HSE06 predicts that WMoO6 (R3m) has an average volume per atom of 14.0 Å^3/atom.

LDA gives CTe2 (P42/mnm) (at 1 GPa) an average volume per atom of 28.2 Å^3/atom.

LDA predicts that beta-O (R-3m) has an average volume per atom of 14.0 Å^3/atom.

HSE06+D3 gives Xe (P6_3/mmc) (remark: doubtful: two programs disagree under rVV10) an average volume per atom of 72.0 Å^3/atom.

PET-OMat-S (machine-learned potential) predicts that Nb7Ge (I4/mmm) (under uniaxial strain of -1.5% in the [110] direction) has an average volume per atom of 18.0 Å^3/atom.

r²SCAN gives CsLaPbF6 (P3) (P3 order with 60% unlike pairs) an average volume per atom of 17.0 Å^3/atom.

MACE-MPA-0 (machine-learned potential) gives TiTa7 (P4/mmm) an average volume per atom of 18.1 Å^3/atom.

r²SCAN predicts that ordered SnMgSe0.5Te1.5 (R-3m) has an average volume per atom of 28.0 Å^3/atom.